First-principles data

[DFT-PBEsol] MgCdSe2(11-20) in R3m, 4.3 Å film: electron affinity χ = 3.66 eV
[DFT (LDA)] In2AlSb3(100) in I-4m2, 6.9 Å film: electron affinity χ = 4.57 eV